Calculated properties

compound; symmetry; case; theory; H–S bond length at the defect [Å]
2H-MoS2; P63/mmc; interstitial H, 2H polytype, at the measured lattice, charge -1, Cs symmetry; hybrid DFT (HSE06); 1.414